{"compound": "YIn3/AlSb (001)", "method": "r²SCAN", "energy per unit interface area [J/m^2]": -0.08}